PBEsol gives Sr2ZrTiO6 [P4/mcc] (+3% biaxial strain in the (001) plane, other dimensions held) a ⟨dNN⟩ of 2.147 Å, a shortest Sr nearest-neighbour distance of 2.681 Å and a largest Sr–ligand distance in the first coordination shell of 3.103 Å.

PBEsol predicts that orthorhombic Cu3SmBa2O7 [Pmmm] (-3% equibiaxial strain in (001), other strain components zero) has a ⟨dNN⟩ of 2.027 Å, a shortest Sm nearest-neighbour distance of 2.356 Å and a largest Sm–ligand distance in the first coordination shell of 2.373 Å.

PBEsol predicts that trigonal ordered Sc0.5In0.5N [P3m1] (-3% equibiaxial strain in (0001), other strain components zero) has a ⟨dNN⟩ of 2.069 Å, a shortest N nearest-neighbour distance of 2.056 Å and a largest N–ligand distance in the first coordination shell of 2.136 Å.

rev-vdW-DF2 gives WMo3Se2Te6 [P3m1] (+3% uniaxial strain along [1-100], other dimensions held) a ⟨dNN⟩ of 2.678 Å, a shortest Te nearest-neighbour distance of 2.724 Å and a largest Te–ligand distance in the first coordination shell of 2.754 Å.

r²SCAN predicts that cubic ordered Ba0.5Sr0.5Zr0.5Ti0.5O3 [F-43m] (+2% equibiaxial strain in (001), other strain components zero) has a ⟨dNN⟩ of 2.188 Å, a shortest O nearest-neighbour distance of 1.969 Å and a largest O–ligand distance in the first coordination shell of 2.129 Å.

PBEsol gives tetragonal Ni2HfSi2 [I4/mmm] (+3% equibiaxial strain in (100), other strain components zero) a ⟨dNN⟩ of 2.410 Å, a shortest Hf nearest-neighbour distance of 2.913 Å and a largest Hf–ligand distance in the first coordination shell of 3.156 Å.

PBEsol predicts that rhombohedral ordered In0.75Ga0.25P [R3m] (uniaxially strained by +3% along [0001], zero transverse strain) has a ⟨dNN⟩ of 2.495 Å, a shortest P nearest-neighbour distance of 2.394 Å and a largest P–ligand distance in the first coordination shell of 2.599 Å.

PBE gives monoclinic AgMo5 [P2/m] (uniaxially strained by +2% along [001], zero transverse strain) a ⟨dNN⟩ of 2.702 Å, a shortest Ag nearest-neighbour distance of 2.702 Å and a largest Ag–ligand distance in the first coordination shell of 3.371 Å.

PBEsol gives MnSe [P63/mmc] (+3.6% biaxial strain in the (11-20) plane, other dimensions held) (remark: not the ground state) a ⟨dNN⟩ of 2.640 Å, a shortest Se nearest-neighbour distance of 2.640 Å and a largest Se–ligand distance in the first coordination shell of 2.683 Å.

PBE predicts that orthorhombic Sn2Cu3Ag3 [Pmm2] (sheared by +4.5% between the [010] and [001] axes) has a ⟨dNN⟩ of 2.781 Å, a shortest Sn nearest-neighbour distance of 2.802 Å and a largest Sn–ligand distance in the first coordination shell of 3.123 Å.

PBEsol predicts that monoclinic ordered Y3In0.5Al0.5N4 [C2/m] (uniaxially strained by +1.5% along [100], zero transverse strain) has a ⟨dNN⟩ of 2.338 Å, a shortest Al nearest-neighbour distance of 2.209 Å and a largest Al–ligand distance in the first coordination shell of 2.269 Å.

PBEsol gives BaSrTi2O6 [Imm2] (+1.5% biaxial strain in the (001) plane, other dimensions held) a ⟨dNN⟩ of 2.059 Å, a shortest Ba nearest-neighbour distance of 2.726 Å and a largest Ba–ligand distance in the first coordination shell of 2.868 Å.

PBEsol gives a sheet of Hf2ZrS6 (+1.5% biaxial strain in its plane) a ⟨dNN⟩ of 2.544 Å, a height difference Δz between the highest and lowest atoms of 2.851 Å, a shortest Hf nearest-neighbour distance of 2.541 Å and a largest Hf–ligand distance in the first coordination shell of 2.547 Å.

PBEsol predicts that monoclinic W2InCuO8 [C2/c] (sheared by +4.5% between the [001] and [010] axes) has a ⟨dNN⟩ of 1.898 Å, a shortest O nearest-neighbour distance of 1.814 Å and a largest O–ligand distance in the first coordination shell of 2.270 Å.

r²SCAN predicts that monoclinic ordered PtGe0.375Si0.625 [Pm] (uniaxially strained by +2% along [100], zero transverse strain) has a ⟨dNN⟩ of 2.437 Å, a shortest Ge nearest-neighbour distance of 2.505 Å and a largest Ge–ligand distance in the first coordination shell of 2.983 Å.

r²SCAN gives rhombohedral HfGe4SiN8 [R3m] (+1.6% equibiaxial strain in (10-10), other strain components zero) a ⟨dNN⟩ of 1.950 Å, a shortest N nearest-neighbour distance of 1.903 Å and a largest N–ligand distance in the first coordination shell of 2.070 Å.

PBEsol predicts that monoclinic WTiO5 [Pm] (uniaxially strained by -3.6% along [001], zero transverse strain) has a ⟨dNN⟩ of 1.860 Å, a shortest W nearest-neighbour distance of 1.779 Å and a largest W–ligand distance in the first coordination shell of 2.076 Å.

PBEsol gives monoclinic ordered Ga0.5Al0.5P0.875Sb0.125 [Pm] (lattice fixed to that of Ga4Al4As7Sb) a ⟨dNN⟩ of 2.450 Å and an average of the 4 shortest interatomic distances from the P site of 2.462 Å.

PBE gives monoclinic Cd2ScKF8 [Cm] (lattice fixed to that of KScZn2F8) a ⟨dNN⟩ of 2.099 Å and an average of the 5 shortest interatomic distances from the Cd site of 2.154 Å.

r²SCAN predicts that orthorhombic TiHfZrSr3O9 [Amm2] (+1.5% equibiaxial strain in (100), other strain components zero) has a ⟨dNN⟩ of 2.148 Å, a shortest Ti nearest-neighbour distance of 1.958 Å and a largest Ti–ligand distance in the first coordination shell of 2.032 Å.

PBEsol gives a freestanding sheet of BiZnSbTe4 a ⟨dNN⟩ of 2.930 Å, a height difference Δz between the highest and lowest atoms of 10.55 Å, a unit-cell parameter a of 4.224 Å and an average of the 6 shortest interatomic distances from the Zn site of 2.861 Å.

PBEsol predicts that a sheet of GeO (on the lattice of NiO) has a ⟨dNN⟩ of 2.124 Å, a height difference Δz between the highest and lowest atoms of 1.952 Å and an average of the 4 shortest interatomic distances from the Ge site of 2.124 Å.

PBEsol gives GeSi2O6 [C222] (+2% biaxial strain in the (100) plane, other dimensions held) a ⟨dNN⟩ of 1.653 Å.

PBE+D3(BJ) gives 3R-WS2 [R3m] (+2% uniaxial strain along [0001], other dimensions held) a ⟨dNN⟩ of 2.409 Å, a shortest S nearest-neighbour distance of 2.409 Å and a largest S–ligand distance in the first coordination shell of 2.409 Å.

r²SCAN gives dyscrasite (Ag3Sb) [Pmm2] (sheared by +3% between the [001] and [010] axes) a ⟨dNN⟩ of 2.891 Å, a shortest Ag nearest-neighbour distance of 2.870 Å and a largest Ag–ligand distance in the first coordination shell of 3.242 Å.

PBEsol gives orthorhombic ZrSrO3 [Pnma] (+2.25% equibiaxial strain in (001), other strain components zero) a ⟨dNN⟩ of 2.201 Å, a shortest O nearest-neighbour distance of 2.110 Å and a largest O–ligand distance in the first coordination shell of 2.130 Å.

PBEsol predicts that monoclinic AlGaO3 [Cm] (-4.5% equibiaxial strain in (001), other strain components zero) has a ⟨dNN⟩ of 1.791 Å, a shortest Ga nearest-neighbour distance of 1.791 Å and a largest Ga–ligand distance in the first coordination shell of 1.987 Å.

LDA gives rhombohedral ordered In0.4Ga0.4Al0.2N [R3m] (lattice fixed to that of Sc2Ga2AlN5) a ⟨dNN⟩ of 2.109 Å and an average of the 6 shortest interatomic distances from the In site of 2.217 Å.

PBEsol predicts that rhombohedral TiZnO3 [R3c] (lattice fixed to that of ZnZrO3) has a ⟨dNN⟩ of 1.916 Å and an average of the 6 shortest interatomic distances from the Ti site of 2.077 Å.

PBE gives tetragonal ordered GaP0.5As0.5 [P-4m2] (sheared by +0.75% between the [110] and [001] axes) a ⟨dNN⟩ of 2.425 Å, a shortest As nearest-neighbour distance of 2.463 Å and a largest As–ligand distance in the first coordination shell of 2.470 Å.

PBE predicts that trigonal InSc2La3N6 [P3m1] (lattice fixed to that of Y3Sc2InN6) has a ⟨dNN⟩ of 2.330 Å and an average of the 6 shortest interatomic distances from the La site of 2.480 Å.

PBE gives hexagonal ordered W0.5Mo0.5Co3 [P-6m2] (uniaxially strained by +2% along [11-20], zero transverse strain) a ⟨dNN⟩ of 2.509 Å, a shortest Co nearest-neighbour distance of 2.490 Å and a largest Co–ligand distance in the first coordination shell of 2.685 Å.